DFT results

Measurements on undoped BeO (wurtzite, P63mc) find a band gap of 10.5 eV (approximate value). With DFT-HSE06, we obtain for a Se-on-Be substitution (Se_{Be}) in wurtzite beryllium oxide (substitution level 1/36) (remark: doubtful: the cell isn't fully relaxed) a calculated maximum gap around the Fermi energy of 3.371 eV and a calculated energy gap between occupied and unoccupied states of 3.371 eV. Calculations on Cd2SSe in P-4m2 with r²SCAN+D3(BJ) yield a calculated maximum gap around the Fermi energy of 1.260 eV and a calculated energy gap between occupied and unoccupied states of 1.260 eV. Calculations on HgAl2Po4 in I-4, #82 with DFT-PBEsol yield a calculated maximum gap around the Fermi energy of 0.223 eV and a calculated energy gap between occupied and unoccupied states of 0.223 eV. Calculations on K2LiBO3 in C2, #5 with DFT-HSE06 yield a calculated maximum gap around the Fermi energy of 5.389 eV and a calculated energy gap between occupied and unoccupied states of 5.389 eV. With DD-RSH-CAM, we obtain for PbTi2SnO6 in Amm2, #38 a calculated maximum gap around the Fermi energy of 3.476 eV and a calculated energy gap between occupied and unoccupied states of 3.476 eV. With DFT (LDA), we obtain for a neutral Al vacancy in Cu2InAlS2Se2 in C2 (32-atom cell) a calculated maximum gap around the Fermi energy of 0.499 eV and a calculated energy gap between occupied and unoccupied states of 0.000 eV. With DFT-HSE06, we obtain for ordered Mg0.4Zn0.6S0.8Se0.2 in I-4m2, #119 a calculated maximum gap around the Fermi energy of 3.472 eV and a calculated energy gap between occupied and unoccupied states of 3.472 eV. With optB88-vdW, we obtain for CuHgSeBr in Pmma, #51 a calculated maximum gap around the Fermi energy of 0.615 eV and a calculated energy gap between occupied and unoccupied states of 0.615 eV.